First-principles data

H-covered diamond(001)-2×1, neutral Sn atom on C's site, 1.01 nm² cell by r2SCAN+rVV10 (remark: includes a rearrangement of the surface) => average length of the bonds to the host lattice formed by tin in the topmost atomic plane 2.11 angstrom, average Sn–host bond length for Sn in the second atomic layer 2.32 angstrom